Within PET-OMat-S (machine-learned potential), VWFe2 (P4/mmm, tetragonal) is found to have a C44 of 116.9 GPa, a VRH Poisson's ratio of 0.309, a polycrystalline P-wave velocity of 5.794 km/s, a vt (polycrystal) of 3.044 km/s and a Debye characteristic temperature from elastic data of 437.6 K.
Within PBEsol+DMFT, CsVSSe2(100) (P-1, triclinic) (slab thickness = 10.9 Å) is found to have a largest lasting magnetic moment of any d shell in the paramagnetic regime of 1.277 μB and a max. instantaneous d moment of 2.079 μB.
A neutral C interstitial defect in CaMg8Y3 (P3m1, trigonal) (pure-element reservoirs, 36-atom supercell) was studied in OFR2 (remark: doubtful: it includes the strain energy of another functional's geometry), where its ΔEf equals 0.46 eV.
orthorhombic CaGe2O5 was studied in PBEsol0, where its theoretical widest DOS gap near the Fermi level EF equals 5.863 eV and its theoretical E_gap (HOMO-LUMO) equals 5.863 eV.